Simulation summary

O vacancy near the amorphous HfO2/amorphous In2O3 interface (distance from interface 1 into the amorphous In2O3: 0.6 Å) was studied in HSE06 (remark: one site in one model; one charge is only metastable; includes a wider rearrangement of the stack; a lower structure may be missing; this method missed its lab check), where its transition level above valence band of amorphous In2O3 (+2/+1) equals 3.78 eV.